Calculated properties

a mean-field microkinetic model on RPBE//rev-vdW-DF2 (worse than guessing on published processes) predicts that thermal ALD of Cu on Cu(111) from Cu(hfac)2, then O2, then H2 (doses: 10 Pa for 2 s then 100 Pa for 10 s then 100 Pa for 10 s, with 5 s purges, hfac: hexafluoroacetylacetonate) (remark: this model missed its lab check; the precursor already loosens a ligand as it lands; the model has no sink for the precursor's carbon, so any that stays limits growth; saturation is unsure, as dense layers rebuild the surface; no growth of Cu, with solid Cu2O favoured; that may be false, as this functional puts deposition too far uphill) has a net Cu growth per cycle (100 °C) of 0.00 atoms/nm² and a net Cu growth per cycle (200 °C) of 0.00 atoms/nm².